Simulation summary

Formula	Symmetry	Functional	Resistivity rise at 300 K [% per K]	Resistivity at 77 K [μΩ cm]	Resistivity of 8nm wire along best of three axes at 300 K [μΩ cm]	Current weighted mean free path at 300 K [nm]	Drude lifetime at 300 K [fs]	Electronic thermal conductivity by Wiedemann Franz at 300 K [W/(m K)]
intermetallic Y3Pd4	R-3	r²SCAN	0.34	7.1	61	8.1	17	22
yttrium vanadium boride (YVB4)	Pbam	PBEsol	0.50	2.1	58	12	39	18